Simulation summary

crystal	system	theory	remark	ΔE relative to the polar Pca2_1 film [meV per formula unit]
polar orthorhombic (Pca21) Hf0.5Zr0.5O2 with Ti on 6.25% of the cation sites	clamped to the polar phase's (111) plane at -1% biaxial strain, in its own lowest orientation, one quasi-random Hf15Zr15Ti2O64 cell	DFT-PBEsol	not checked against measurements	0.0
antipolar orthorhombic (Pbca) Hf0.5Zr0.5O2 with Sc on 6.25% of the cation sites and compensating vacancies on 1.56% of the O sites	clamped to the polar phase's (001) plane at +2% biaxial strain, in its own lowest orientation, one quasi-random Hf15Zr15Sc2O63 cell	HSE06 on r²SCAN+rVV10 geometries	not checked against measurements	-13.3
polar orthorhombic (Pca21) HfO2 with Ce on 6.25% of the cation sites	clamped to the polar phase's (111) plane at -1% biaxial strain, in its own lowest orientation, one quasi-random Hf30Ce2O64 cell	DFT-r2SCAN	not checked against measurements	0.0
orthorhombic antipolar Hf₀.₅Zr₀.₅O₂ (space group No. 61, Pbca) containing yttrium on 6.25% of its cation sites and charge-balancing oxygen vacancies on 1.56% of its O sites	lattice-matched to the polar phase's (001) plane under -3% biaxial strain, own minimum-energy orientation, cation disorder from a single Hf₁₅Zr₁₅Y₂O₆₃ SQS	r²SCAN+rVV10	not checked against measurements	-86.4
antipolar orthorhombic (Pbca) ZrO2 with Ca on 3.12% of the cation sites and compensating vacancies on 1.56% of the O sites	clamped to the polar phase's (001) plane at -3% biaxial strain, in its own lowest orientation, one quasi-random Zr31CaO63 cell	DFT-r2SCAN	not checked against measurements	-78.8